Simulation summary

compound  system  functional  remark  VBM depth below vacuum [eV]
Bi$_2$In$_2$As$_3$Br$_3$  2D slab  r²SCAN+rVV10  doubtful  5.64
BiGeSbTe₄  free-standing 2D crystal  HSE06@PBE  doubtful  4.79
MoSe$_2$  2D slab  PBE  -  5.32
ordered GeS$_{0.5}$Se$_{0.5}$  2D slab  WC  -  4.55
PbZnTe$_2$  2D slab, under an in-plane biaxial strain of +0.5%  revPBE+D3(BJ)  doubtful  5.30
MoS2  sheet  SCAN  -  6.14
ordered In$_{0.5}$Ga$_{0.5}$Se  2D slab  PBE+D3(BJ)  doubtful  6.05
GeSSe  2D slab  r2SCAN  doubtful  6.34